First-principles data

cubic gallium arsenide, point defect Hf_Ga, 1E20 defects/cc, defect charge +1, free-carrier scattering off; r2SCAN + T-matrix and Boltzmann transport (remark: this method missed its lab check on dopants that give free carriers; the defect's scattering is probably a little low); phonon thermal conductivity k_ph at 300 K for a Casimir length of 20 nm 5.34 W m-1 K-1; phonon thermal conductivity k_ph at 300 K for a Casimir length of 100 nm 9.86 W m-1 K-1; phonon thermal conductivity k_ph at 300 K for a Casimir length of 1000 nm 15.7 W m-1 K-1